First-principles data

crystal	symmetry	case	functional	result
ScNi3Li4O8	R-3m	double counting: following, kelvin: 600	PBEsol+DMFT at 600 K, paramagnetic	PM-state E_gap (DMFT) 0.0 eV; mass enhancement m*/m from DFT+DMFT 3.3; DMFT Sommerfeld coefficient per mole of formula units 113.1 mJ/(mol K²); largest dynamically screened local magnetic moment along a single axis in the paramagnetic phase (DMFT) 1.0 μB; highest DMFT-calculated instantaneous local moment along the quantization axis 1.40 μB
Fe3As	Pm-3m	double counting: fixed, kelvin: 600	PBEsol+DMFT at 600 K with a fixed double counting, paramagnetic	PM-state E_gap (DMFT) 0.0 eV; mass enhancement m*/m from DFT+DMFT 5.3; DMFT Sommerfeld coefficient per mole of formula units 176.0 mJ/(mol K²); largest dynamically screened local magnetic moment along a single axis in the paramagnetic phase (DMFT) 1.9 μB; highest DMFT-calculated instantaneous local moment along the quantization axis 2.40 μB
KV4O8	I4/m	double counting: following, kelvin: 600	PBEsol+DMFT at 600 K, paramagnetic	PM-state E_gap (DMFT) 0.0 eV; mass enhancement m*/m from DFT+DMFT 3.2; DMFT Sommerfeld coefficient per mole of formula units 116.6 mJ/(mol K²); largest dynamically screened local magnetic moment along a single axis in the paramagnetic phase (DMFT) 1.1 μB; highest DMFT-calculated instantaneous local moment along the quantization axis 1.69 μB
NiCuAc2O6	Fm-3m	double counting: fixed, kelvin: 600	PBEsol+DMFT at 600 K with a fixed double counting, paramagnetic	PM-state E_gap (DMFT) 0.0 eV; mass enhancement m*/m from DFT+DMFT 1.7; DMFT Sommerfeld coefficient per mole of formula units 10.1 mJ/(mol K²); largest dynamically screened local magnetic moment along a single axis in the paramagnetic phase (DMFT) 0.3 μB; highest DMFT-calculated instantaneous local moment along the quantization axis 1.22 μB
TiLuO3	Pnma	double counting: following, kelvin: 1200	PBEsol+DMFT at 1200 K, paramagnetic	PM-state E_gap (DMFT) 0.5 eV; largest dynamically screened local magnetic moment along a single axis in the paramagnetic phase (DMFT) 0.9 μB; highest DMFT-calculated instantaneous local moment along the quantization axis 1.33 μB
BeNi2V	Fm-3m	double counting: fixed, kelvin: 600	PBEsol+DMFT at 600 K with a fixed double counting, paramagnetic	PM-state E_gap (DMFT) 0.0 eV; mass enhancement m*/m from DFT+DMFT 1.4; DMFT Sommerfeld coefficient per mole of formula units 16.3 mJ/(mol K²); largest dynamically screened local magnetic moment along a single axis in the paramagnetic phase (DMFT) 0.4 μB; highest DMFT-calculated instantaneous local moment along the quantization axis 1.91 μB
Mn3Ca2Sr2O9	Imm2	double counting: following, kelvin: 600	PBEsol+DMFT at 600 K, paramagnetic	PM-state E_gap (DMFT) 2.2 eV; largest dynamically screened local magnetic moment along a single axis in the paramagnetic phase (DMFT) 4.7 μB; highest DMFT-calculated instantaneous local moment along the quantization axis 4.75 μB
NiFeKAs2	I-4m2	double counting: fixed, kelvin: 600	PBEsol+DMFT at 600 K with a fixed double counting, paramagnetic	PM-state E_gap (DMFT) 0.0 eV; mass enhancement m*/m from DFT+DMFT 2.2; DMFT Sommerfeld coefficient per mole of formula units 32.0 mJ/(mol K²); largest dynamically screened local magnetic moment along a single axis in the paramagnetic phase (DMFT) 1.1 μB; highest DMFT-calculated instantaneous local moment along the quantization axis 2.05 μB